When a Zn atom (bonded to 4 O; 2.86 Å from the defect) at an O vacancy holding one H (charge -1; as H on metal; the missing O was bonded to 3 In and 1 Zn; nearest metals In at 2.1 Å, Zn at 2.3 Å, In at 2.5 Å, In at 2.8 Å and Ga at 3.0 Å) in amorphous InGaZnO4 is calculated with LAK on r²SCAN geometries (remark: such values missed their lab check; a learned potential made the glass; it may ionize in a larger cell; metals trap two of the electrons, and in HSE06 such forms are almost never as stable as charge +1; includes a lasting rearrangement of the glass), the nuclear quadrupole coupling constant C_Q of ⁶⁷Zn is 18.5 MHz.